Q: What does r²SCAN+rVV10 give for monoclinic HfO2 (10-1) deposited on cubic ZnTe (110)?
A: The work of separation per unit area is 0.761 J m-2, the shortest interfacial contact distance is 1.85 Å and the interface dipole potential step ΔV is -0.907 eV.

Task: estimate the HSE06 + spin-orbit coupling result for the InxGa1−xAs (x = 0.875)–In0.3125Al0.4375Ga0.25As0.5Sb0.5 heterointerface (substrate: In0.375Al0.625As(001)).
Answer: conduction band offset Ec(In0.3125Al0.4375Ga0.25As0.5Sb0.5) − Ec(In0.875Ga0.125As) 0.966 eV, valence band offset Ev(In0.875Ga0.125As) − Ev(In0.3125Al0.4375Ga0.25As0.5Sb0.5) -0.219 eV, computed energy gap of In0.875Ga0.125As 0.376 eV and computed energy gap of In0.3125Al0.4375Ga0.25As0.5Sb0.5 1.12 eV

Q: What does r²SCAN+rVV10 give for orthorhombic Zr3AlN (001) deposited on orthorhombic AlGaN2 (010) [wurtzite (10-10)]?
A: The shortest interfacial contact distance is 1.93 Å and the interface dipole potential step ΔV is -0.287 eV.

Q: What does r²SCAN+rVV10 with HSE06 band edges give for the tetragonal BiOCl (001)/orthorhombic Sr2Ta2O7 (010) interface?
A: The valence band offset Ev(BiOCl) − Ev(Sr2Ta2O7) is -0.530 eV and the conduction band offset Ec(BiOCl) − Ec(Sr2Ta2O7) is -1.52 eV.

Q: What does r²SCAN+rVV10 give for CaCu2O4 [No. 88] (partner: Au(111))?
A: The r2SCAN+rVV10 work of adhesion Wad with Au(111) is 1.36 J m-2.

Q: What does r²SCAN give for Ta3Re3Co2B [P-62m]?
A: The formation enthalpy is -0.3 eV/atom.

Task: estimate the r²SCAN+rVV10 result for cubic BaNbO3 (100) deposited on cubic VN (100), fit 2.
Answer: work of separation per unit area 1.50 J m-2, shortest interfacial contact distance 2.08 Å and work function of BaNbO3 minus that of VN -1.35 eV

Task: estimate the r²SCAN+rVV10 result for cubic KCl (100) deposited on rhombohedral NaInS2 (10-14).
Answer: work of separation per unit area 0.232 J m-2, shortest interfacial contact distance 2.85 Å and interface dipole potential step ΔV -0.638 eV

Q: What does r²SCAN+rVV10 give for cubic TaC (100) deposited on cubic BaSnO3 (100) (remark: this method failed a lab check: work of separation)?
A: The work of separation per unit area is 2.15 J m-2.

Q: What does r²SCAN+rVV10 give for cubic BaF2 (111) deposited on monoclinic Ag2ZnSiS4 (010)?
A: The work of separation per unit area is 0.430 J m-2, the shortest interfacial contact distance is 1.95 Å and the interface dipole potential step ΔV is -1.11 eV.

Task: estimate the r²SCAN+rVV10 with HSE06 band edges result for monolayer antimonene on IrO2(110) (remark: the sheet didn't stay whole; this method failed a lab check: a barrier's change between two contacts, against spectra).
Answer: electron injection barrier 0.823 eV and hole injection barrier 0.646 eV

Task: estimate the G0W0@r²SCAN (with r²SCAN's spin-orbit coupling added) result for Y2O2(O2) [No. 152].
Answer: computed minimum direct band gap (G0W0+SOC) 6.76 eV and computed G0W0+SOC direct–fundamental gap difference 0.20 eV